First-principles data

Formula, System, Theory, Remark, Result
corundum-type gallium sesquioxide, "N dopant on an O site (N_{O}), charge -1, no free-carrier scattering, averaged over directions", r²SCAN + T-matrix and Boltzmann transport, this method missed its lab check on dopants that give free carriers; the defect's scattering is probably a little low, "phonon thermal conductivity at 300 K and a defect density of 1 × 10¹⁷ cm⁻³ 16.3 W m-1 K-1; κ_L at 300 K with 1 × 10¹⁸ defects/cm³ 16.3 W m-1 K-1; phonon thermal conductivity at 300 K and a defect density of 1 × 10¹⁹ cm⁻³ 16.3 W m-1 K-1; k_ph (300 K, defect conc. 1e20 cm⁻³) 16.0 W m-1 K-1; phonon heat conductivity for 1 × 10²¹ defects per cubic centimeter at 300 K 13.7 W m-1 K-1"
zinc monoxide, "As dopant on a Zn site (As_{Zn}), charge +3, no free-carrier scattering, 1e20 defects/cm³, averaged over directions", r²SCAN + T-matrix and Boltzmann transport, this method missed its lab check on dopants that give free carriers; the defect's scattering is probably a little low, lattice thermal conductivity at 300 K with defect scattering from force-constant changes only 26.2 W m-1 K-1